Computed values

## fluorinated monoclinic HfO2(001), with 7.6 bridging F per nm², surface Hf atom (bonded to 4 O and 2 F, and to F of the adsorbate; 1.0 Å below the adsorbate-free surface's top heavy atom) beside intact adsorbed SiF4, coverage 0.95 per nm²
HSE06 ΔSCF on r2SCAN+rVV10 geometries results
remark: its lab check passed, but had no case like this; one of several forms of this termination; the surface is metastable, as it has a lower form; its calibration, in a metal, may not carry over; at best metastable, as a reacted form is lower; less sure for a transition metal in a compound
core-level Hf 4f7/2 binding energy (from the vacuum level of the adsorbate-free surface, calibrated to one measured line): 23.52 eV